Calculated properties

BiAs₂S₄ [P1], n-type carriers by r2SCAN with spin–orbit coupling (remark: The undoped crystal's own electrons and holes change the coefficient by 10 μV/K or more up to 10¹⁸ per cm³ at 900 K, and the second set's often at heavier doping and lower temperature too. Those values hang on the gap, and on giving electrons and holes the same relaxation time. r2SCAN usually makes a gap too narrow. HSE06 gives these bands a gap of 1.36 eV) → Seebeck coefficient at 900 K (doping 1e+18 per cm³) -495 μV/K, Seebeck coefficient at 900 K (doping 1e+19 per cm³) -480 μV/K, Seebeck coefficient at 900 K (doping 1e+20 per cm³) -287 μV/K, Seebeck coefficient at 900 K (doping 1e+21 per cm³) -105 μV/K